Ba4Ca2NdAgHf8O24 (space group P1) / DFT-r2SCAN (remark: 4f levels left out) / calculated band gap 3.87 eV
dolomite-type BaTi(BO3)2 (space group R-3) / DFT-HSE06 / calculated band gap 4.24 eV
MgPd2Tl (space group Fm-3m) / DFT-r2SCAN / calculated band gap 0.00 eV
KSrBiTeO6 (space group P-1, #2) / DFT-r2SCAN / calculated band gap 1.84 eV